Calculated properties

Ir1 K1 O4 (I41/a); r2SCAN; modulus of rigidity (G) 10 GPa; Young's modulus (Y) 27 GPa
Al8 Ta1 Ti3 (Imm2); r2SCAN; modulus of rigidity (G) 91 GPa; Young's modulus (Y) 219 GPa
Ru1 Sb2 (Pa-3); r2SCAN; modulus of rigidity (G) 14.4 GPa; Young's modulus (Y) 41.5 GPa
Ca1 Cs2 I6 Sn1 (P21/c); r2SCAN+rVV10; modulus of rigidity (G) 7 GPa; Young's modulus (Y) 19 GPa
Co15 Si8 Ti8 (F-43m); r2SCAN; modulus of rigidity (G) 113 GPa; Young's modulus (Y) 287 GPa
Mg1 Nb2 O4 (Cc); r2SCAN; modulus of rigidity (G) 99 GPa; Young's modulus (Y) 250 GPa
O2 Sc1 (C2/m); r2SCAN; modulus of rigidity (G) 95 GPa; Young's modulus (Y) 244 GPa
C1 Hf1 Te1 Zr2 (Pnma); r2SCAN; modulus of rigidity (G) 74 GPa; Young's modulus (Y) 191 GPa